Gd<sub>2</sub>Ag<sub>2</sub>Cd (#127)
functional: DFT-r2SCAN
largest atomic magnetic moment: 7.22 Bohr magnetons
spontaneous magnetization: 1.49 T
magnitude of the spin polarisation P at the Fermi energy: 0.0 %
energetic preference for ferromagnetism over the lowest-lying alternative ordering: 23 meV per magnetic atom

CsMnO<sub>2</sub> (#92)
functional: r²SCAN+U
theoretical density: 4.75 g/cm^3
ΔE vs. competing phases: 118 meV per atom
electronic DOS g(E<sub>F</sub>): 0.19 per eV per atom

pyrophanite (MnTiO3) (R-3), transition: Néel
functional: r²SCAN+U fit to orders, Monte Carlo
Néel temperature T<sub>N</sub> from a fit to the energies of magnetic orderings: 52 K
measured: Néel temperature 65 K

CuSc2Se4 (Fd-3m)
functional: r²SCAN+rVV10
average volume per atom: 23 Å³ per atom